| Crystal | Space group | Theory | Remark | Formation energy [eV atom⁻¹] |
|---|---|---|---|---|
| Ta6NiGe2 | P-62m | OFR2 | doubtful: it includes the strain energy of another functional's geometry | -0.29 |
| TiV3 | #63 | vdW-DF-C09 | doubtful: it includes the strain energy of another functional's geometry | 0.06 |
| RbKZrCl6 | #82 | r2SCAN | - | -2.27 |
| Zr4CoGa | P4/mcc | PET-OMat-S (machine-learned potential) | - | -0.36 |